Task: estimate the DFT-LDA result for Ta$_{2}$NbN$_{3}$ [P-6m2].
Answer: density of states within about 0.2 eV of the Fermi energy 0.067 states/eV per atom

Task: estimate the DFT-LDA result for breithauptite (NiSb) [P63/mmc] (-3% uniaxial strain along [0001]).
Answer: density of states within about 0.2 eV of the Fermi energy 0.511 states/eV per atom, mean Fermi speed 6.114 10⁵ m/s, strain energy 8.324 meV/atom and σ$_{uniaxial}$ (tensile > 0) -5.341 GPa